Compound, Space group, Case, Method, Result
Ga2Al4AsSb5, No. 156, -, r2SCAN, harmonic average of the effective mass of holes over crystal directions 0.151 m_0
YCuIn, P63/mmc, -, MACE-MPA-0 (machine-learned potential), E_form -0.37 eV per atom
B4N3P, Cm, -, GW (G0W0@r2SCAN), computed bandgap energy 2.00 eV
KCaSb, No. 129, -, HSE06+BSE, lowest direct exciton binding energy 0.434 eV
magnesium metastannate, No. 11, -, r2SCAN, D_calc 4.857 g cm⁻³; average nearest-neighbour interatomic distance 1.996 angstrom; lattice constant a 5.403 angstrom; b-axis lattice constant 3.241 angstrom; lattice parameter c 7.823 angstrom; β (conventional cell) 107.6 deg
silver hexafluorotitanate, No. 162, -, PBEsol, volume 14.3 Å³ per atom
SrB2C2, I4/mcm, -, PBEsol+D3, E_form -0.32 eV per atom
ScAlN2, P4/mmm, at 3 GPa, r2SCAN, frequency of the lowest Γ-point optical mode (negative values denote imaginary frequencies) 170.3 1/cm